Compound & Space group & System & Functional & Isotropic ¹¹B hyperfine coupling a [MHz] & Axial ¹¹B hyperfine coupling b (A∥ = a + 2b) [MHz] & Quadrupole coupling eQVzz/h of ¹¹B [MHz] & Net spin on the atom (in its Voronoi cell) [electrons] \\
\hline
boron nitride (BN) & F4̄3m & point defect Nᵢ, charge 0, spin 1/2, about D2 symmetry, nucleus: B with 4 N at 1.44 to 1.60 Å, 1.44 Å from the atom with the most spin, mean of 4 alike & PBEsol on HSE06 geometries & 13.7 & 4.52 & 0.69 & 0.019 \\